Compound & System & Functional & Remark & Result \\
\hline
chalcopyrite CuTlSe$_{2}$ & r²SCAN geometry & PBEsol + Boltzmann transport with a constant relaxation time & the same calculation in r2SCAN missed its lab check on Hall coefficients for a constant mean free path; its Fermi surface is small, so slight doping could change this greatly; it has a gap, or nearly one, in some functional, so may be no metal & ordinary R$_{H}$ at 295 K (H ∥ a, low-field limit, negative if electron-like) -513 ×10⁻¹⁰ m³/C; low-field ordinary Hall coeff. (295 K, B ∥ c, n-type negative) -584 ×10⁻¹⁰ m³/C; ordinary Hall coefficient R$_{0}$ in the weak-field limit at 295 K, averaged over directions (negative for electron-like carriers) -537 ×10⁻¹⁰ m³/C \\
free-standing Hf$_{0.5}$Zr$_{0.5}$O$_{2}$ slab (parent phase: antipolar orthorhombic Pbca, orientation: (100), cation layers: 6) & Miller indices referred to a 10.0 × 5.2 × 5.1 Å cell, alternating Hf and Zr planes, 1 O each replaced by 2 F per surface per 27 Å² cell & r2SCAN+rVV10 & not checked against measurements & surface energy γ (mean of both faces, relative to the crystal and free HF and H2O at 0 K) 0.6 J/m2; energy above the monoclinic bulk (space group P21/c), with HF and H$_{2}$O referenced to the free molecules at 0 K 182.5 meV per cation; energy of the parent bulk crystal relative to the bulk monoclinic (P21/c) phase 21.6 meV per cation; ΔE per O → 2 F exchange vs. the bare slab (HF in, H$_{2}$O out, negative if favorable) -2.733 eV; absolute vacuum-level difference between the two surfaces 0.00 eV; IE shift vs. bare film (from bulk E$_{v}$, avg. of both faces) 1.18 eV \\
H-terminated Si(110) (one H per top-layer Si atom) & reaction Si-H* + SiHCl3 → Si-Cl* + SiH2Cl2, cell footprint 1.25 nm² & optB88-vdW//r2SCAN+rVV10 & r2SCAN+rVV10 missed its lab check on barriers & energy barrier with respect to the adsorbed state 1.84 eV; transition-state energy relative to the separated reactants 1.43 eV \\
Zn/Hf co-doped zinc-blende AlN (16.7% Zn and 16.7% Hf, as fractions of cation sites) & zero external stress, random alloy modelled by one Al$_{32}$Zn$_{8}$Hf$_{8}$N$_{48}$ SQS & r2SCAN+rVV10 & - & mean Al charge state from Bader partitioning, positive for electron loss 2.49 e; mean Hf charge state from Bader partitioning, positive for electron loss 2.30 e; mean Zn charge state from Bader partitioning, positive for electron loss 1.06 e; mean N charge state from Bader partitioning, positive for electron loss -2.22 e \\